formula	case	functional	remark	result
Al(CH3)3 adsorbed on Al/Cu-terminated η2-CuAl(001) (axes b < c < a)	-	optB88-vdW//rev-vdW-DF2	the same calculation in rev-vdW-DF2 missed its lab check	Ead (negative = bound) -1.26 eV; formation energy referenced to solid Al and gas-phase CH4 and H2 0.56 eV
SiH3Cl adsorbed on Ru/Si-terminated CsCl-type RuSi(110) precovered with 7.2 Cl per nm²	lateral cell area: 0.97 nm²	rev-vdW-DF2	this method missed its lab check on clean surfaces; the layer rearranges into a higher form than its reference, and a lower one may exist	Ead (negative = bound) -0.88 eV
N2H4 on Ir(111) with 1.9 hfac nm⁻² preadsorbed	1.61 nm² cell, hfac: hexafluoroacetylacetonate	optB88-vdW//rev-vdW-DF2	the same calculation in rev-vdW-DF2 missed its lab check on clean surfaces	Ead (negative = bound) -2.34 eV
Ti(NMe2)4 adsorbed on GaN(0001), with NH2 on three in four of the top Ga atoms and NH3 on the rest	coverage 0.95 per nm², intact	HSE06-D3//r2SCAN+rVV10	not checked against measurements; the slab has an unscreened polarization field	energy of adsorption, negative when adsorption is favorable -0.74 eV
Si2Cl6 adsorbate on the NiSi(111) slab with mixed Ni–Si termination and a pre-existing Ni adlayer of 7.8 atoms/nm²	lateral cell area: 1.16 nm²	r2SCAN+rVV10//rev-vdW-DF2	the same calculation in rev-vdW-DF2 missed its lab check on clean surfaces; an adsorbed state may be short-lived	Ead (negative = bound) -1.47 eV
CO adsorbed on α-cristobalite SiO2(101) with 4.9 OCH3 per nm²	coverage 0.61 per nm², intact	ωB97M-V//r2SCAN+rVV10	not checked against measurements; at best metastable, as a reacted form is lower in r2SCAN+rVV10	energy of adsorption, negative when adsorption is favorable -0.14 eV
CH3F(ads) on HfSi(210) (Si-term., b < c < a)	-	RPBE//rev-vdW-DF2	the same calculation in rev-vdW-DF2 missed its lab check	Ead (negative = bound) -0.17 eV; formation energy referenced to gas-phase CH4, HF and H2 1.04 eV
AlEt3 adsorbed on chlorinated monoclinic HfO2(-111), with 2.3 terminal Cl and 6.9 bridging Cl per nm²	adsorbed as the whole molecule, 0.76 per square nanometre	ωB97M-V//r2SCAN+rVV10	not checked against measurements; counts from the monomer, though the vapour can be largely dimers	energy of adsorption, negative when adsorption is favorable -0.91 eV
CF4 on an initially clean (10-10) surface of AlN	adsorbed as the whole molecule, 1.08 per square nanometre	rev-vdW-DF2//r2SCAN+rVV10	not checked against measurements	energy of adsorption, negative when adsorption is favorable -0.24 eV
CO2 adsorbed on Si(100)-(2×1) with one NH2 and one H per dimer, all NH2 on the same side of the row	adsorbed as the whole molecule, 0.85 per square nanometre	rev-vdW-DF2//r2SCAN+rVV10	not checked against measurements; at best metastable, as a reacted form is lower in r2SCAN+rVV10	energy of adsorption, negative when adsorption is favorable -0.22 eV
NH3 adsorbed on the Ru(0001) surface precovered with 2.9 × 10^14 CH2CHCH2/cm²	lateral cell area: 1.02 nm²	rev-vdW-DF2	this method missed its lab check on clean surfaces	Ead (negative = bound) -0.68 eV; change in adsorption energy relative to the clean surface (positive = weaker binding) 0.51 eV
octafluorocyclobutane adsorbed on hydroxylated bixbyite In2O3(111), with 3.4 bridging OH per nm²	adsorbed as the whole molecule, 0.56 per square nanometre	rev-vdW-DF2//r2SCAN+rVV10	not checked against measurements	energy of adsorption, negative when adsorption is favorable -0.36 eV
Co(iPr-dad)2 adsorbed on Si-terminated CoSi2(111) precovered with 6.1 H per nm²	1.49 nm² cell, iPr-dad: 1,4-diisopropyl-1,4-diazabutadiene	RPBE//rev-vdW-DF2	the same calculation in rev-vdW-DF2 missed its lab check on clean surfaces	Ead (negative = bound) 0.51 eV; change in adsorption energy relative to the clean surface (positive = weaker binding) 0.11 eV
acetylacetone (enol) adsorbed on a free monolayer of MoSe2	adsorbed as the whole molecule, 0.66 per square nanometre	HSE06-D3//r2SCAN+rVV10	not checked against measurements	energy of adsorption, negative when adsorption is favorable -0.71 eV
CoH(PF3)4 adsorbate on the CoSi(100) slab with mixed Co–Si termination and a pre-existing adlayer of 5.1 CH3 units per nm²	lateral cell area: 1.56 nm²	r2SCAN+rVV10//rev-vdW-DF2	the same calculation in rev-vdW-DF2 missed its lab check on clean surfaces; it may split as it lands; the slab's lower magnetic state isn't used	Ead (negative = bound) -0.53 eV; change in adsorption energy relative to the clean surface (positive = weaker binding) 0.31 eV
CH3 adsorbate on the Al3Sc(111) slab with mixed Al–Sc termination and a pre-existing adlayer of 4.3 N(CH3)2 units per nm²	lateral cell area: 1.16 nm²	RPBE//rev-vdW-DF2	the same calculation in rev-vdW-DF2 missed its lab check on clean surfaces	Ead (negative = bound) -1.30 eV; change in adsorption energy relative to the clean surface (positive = weaker binding) 0.36 eV
GaMe3 adsorbed on diamond(111), with one H on each top C atom	adsorbed as the whole molecule, 1.14 per square nanometre	ωB97M-V//r2SCAN+rVV10	not checked against measurements	energy of adsorption, negative when adsorption is favorable -0.52 eV
WF6/a-Si3N4 (4.3 F nm⁻², 4.3 NH nm⁻²)	adsorbed as the whole molecule, 0.86 per square nanometre	RPBE-D3//r2SCAN+rVV10	not checked against measurements; one small patch, and a learned potential made the glass; the surface is metastable, as it has a lower form; at best metastable, as a reacted form is lower in r2SCAN+rVV10	energy of adsorption, negative when adsorption is favorable -0.14 eV
CF4 on an initially clean (110) surface of InP	adsorbed as the whole molecule, 0.68 per square nanometre	HSE06-D3//r2SCAN+rVV10	the same calculation in r2SCAN+rVV10 missed its lab check	energy of adsorption, negative when adsorption is favorable -0.19 eV
O2 on Si-terminated tetragonal WSi2(112) in the presence of preadsorbed oxygen (12.9 × 10¹⁴ atoms/cm²)	lateral cell area: 1.24 nm²	RPBE//rev-vdW-DF2	the same calculation in rev-vdW-DF2 missed its lab check on clean surfaces; the surface itself rearranges; the layer rearranges into a higher form than its reference, and a lower one may exist; it may split as it lands; may include a further rebuilding of the surface	Ead (negative = bound) -1.93 eV
Ti(N(CH3)2)2Cl2 adsorbed on Al-terminated Al3Ti(110) precovered with 8.6 Cl per nm²	1.4 nm² cell	r2SCAN+rVV10//rev-vdW-DF2	the same calculation in rev-vdW-DF2 missed its lab check on clean surfaces; the surface itself rearranges; may include a further rebuilding of the surface; the layer is metastable	Ead (negative = bound) -0.68 eV
amorphous Al2O3 with 7.2 F per nm², with adsorbed W(CO)6	adsorbed as the whole molecule, 0.90 per square nanometre	RPBE-D3//r2SCAN+rVV10	not checked against measurements; one small patch, and a learned potential made the glass; the surface is metastable, as it has a lower form	energy of adsorption, negative when adsorption is favorable -0.73 eV
adsorbed Al(CH3)2Cl on Al-terminated RuAl(100) carrying 13.0 pre-adsorbed F per nm²	lateral cell area: 1.07 nm²	RPBE//rev-vdW-DF2	the same calculation in rev-vdW-DF2 missed its lab check on clean surfaces; the surface itself rearranges; the layer rearranges into a higher form than its reference, and a lower one may exist; an adsorbed state may be short-lived	Ead (negative = bound) -0.26 eV
OH adsorbed on bare 4H-SiC(11-20)	coverage 0.93 per nm², intact	RPBE-D3//r2SCAN+rVV10	the same calculation in r2SCAN+rVV10 missed its lab check	energy of adsorption, negative when adsorption is favorable -4.09 eV